Calculated properties

PBEsol predicts that monoclinic Ge11SiC4 (Pm, #6) has a computed HOMO-LUMO gap of 0.000 eV.
PBEsol predicts that rhombohedral Sc2InGaO6 (R-3, #148) has a static relative permittivity of 14.2.
rVV10 gives the (001) surface of rock-salt UAs (t_film = 11.4 Å) (remark: doubtful: it includes the strain energy of another functional's geometry) a surface formation energy of 1.00 J m⁻².
PBEsol gives zinc on the copper site in trigonal Zr3NiCu2Al3 (P31m, #157) (1 out of 6) a density of states within about 0.4 eV of the Fermi energy of 0.524 states/eV per atom.
BEEF-vdW predicts that aluminum on the iron site in hexagonal Nb2Fe3Co (P6_3/mmc, #194) (1 out of 18) has a density of states within about 0.4 eV of the Fermi energy of 1.358 states/eV per atom, a degree of spin polarisation around E_F of -6.73 %, a total spin moment per cell of 32.33 μB and a largest on-site spin moment of 1.873 μB.
MACE-MPA-0 (machine-learned potential) gives zirconium on the titanium site (site 2 of 2) in rhombohedral Al4Ti3C6 (R-3m, #166) (1 out of 12) a substitution energy E_sub of -0.19 eV.
PBEsol predicts that orthorhombic Sc2IrBiO8 (Cmmm, #65) (remark: not the ground state; doubtful: the moment doesn't fit the electron count, so bands are partly filled on this k-mesh) has a density of states within about 0.4 eV of the Fermi energy of 0.264 states/eV per atom, a degree of spin polarisation around E_F of -15.73 % and a largest on-site spin moment of 0.748 μB.
TM predicts that the (100) surface of tetragonal RbMgSb (P4/nmm, #129) (t_film = 7.3 Å) has an IP of 3.49 eV.
r2SCAN predicts that zirconium on the platinum site (10-fold site) in orthorhombic Pt3Ge2 (Cmcm, #63) (1 out of 18) has a substitution energy E_sub of -0.82 eV.
HSE06 predicts that the (100) surface of monoclinic PdAuAg4 (C2/m, #12) (t_film = 8.5 Å) has a density of states within about 0.2 eV of the Fermi energy of 0.240 states/eV per atom.
SevenNet-l3i5 (machine-learned potential) gives lead on the silicon site in β-ZrSi (1 out of 12) a substitution energy E_sub of 2.28 eV.
LDA gives tellurium on the arsenic site in orthorhombic Ga4NPAs2 (Amm2, #38) (1 out of 8) (remark: doubtful: it includes the strain energy of another functional's geometry) a substitution energy E_sub of 0.25 eV.
HSE06 gives CaZn4Si3 (P4/mmm) a density of states within about 0.4 eV of the Fermi energy of 0.148 states/eV per atom, a VRH shear modulus G of 41.61 GPa, a Hill-averaged Young's modulus of 105.2 GPa, a C11 of 117.8 GPa, a C12 of 49.54 GPa and a C13 of 50.44 GPa.
HSE06 gives orthorhombic Sn3Mg2Se2Te3 (Immm, #71) a volumetric mass density of 5.632 g/cm^3, an avg. NN distance r_NN of 2.903 Å, a cell length a of 4.210 Å, a b of 6.194 Å, a lattice constant c of 21.38 Å and a mean interatomic distance between tin and its 6 nearest neighbouring atoms of 3.107 Å.
HISS predicts that orthorhombic EuI2 (Pbca, #61) has a computed largest E_g near the Fermi energy of 3.993 eV, a computed HOMO-LUMO gap of 3.993 eV and a largest on-site spin moment of 6.983 μB.
r2SCAN gives scandium on the hafnium site in orthorhombic HfWSi (Pnma, #62) (1 out of 8) a substitution energy E_sub of 0.06 eV.
HISS gives orthorhombic Co2Pt2Cu (Imm2, #44) a density of states within about 0.2 eV of the Fermi energy of 0.310 states/eV per atom, a degree of spin polarisation around E_F of -20.77 % and a largest on-site spin moment of 2.419 μB.
PBEsol+DMFT gives a neutral strontium self-interstitial in tetragonal Sr2NiH5 (I4mm, #107) (calculated in a cell of 32 atoms) a largest local d moment surviving at long times in the paramagnet of 0.275 μB and a highest instantaneous on-site magnetic moment of the d electrons of 0.951 μB.
HSE06 gives rhenium on the yttrium site in cubic YB6 (Pm-3m, #221) (1 out of 8) a density of states within about 0.4 eV of the Fermi energy of 0.097 states/eV per atom.
PET-OMat-S (machine-learned potential) gives the (11-20) surface of hexagonal SrCuAs (P-6m2, #187) (t_film = 4.2 Å) a surface formation energy of 0.77 J m⁻².
PBEsol gives copper on the tellurium site (4-fold site) in tetragonal Ga2Te5 (I4/m, #87) (1 out of 20) (remark: doubtful) a total spin moment per cell of 0.097 μB and a largest on-site spin moment of 0.020 μB.
SevenNet-l3i5 (machine-learned potential) gives tungsten on the niobium site (3-fold site) in trigonal Nb2CuCS2 (P3m1, #156) (1 out of 8) a substitution energy E_sub of 1.46 eV.
r2SCAN gives the (0001) surface of Pt4B (R-3m) (15.8 Å film) a density of states within about 0.2 eV of the Fermi energy of 0.669 states/eV per atom.
r2SCAN predicts that a neutral Ag-on-Li antisite (site 2 of 2) in Li2AgMnCl6 (P1) (30-atom cell, from the pure elements) has a formation enthalpy of 2.86 eV.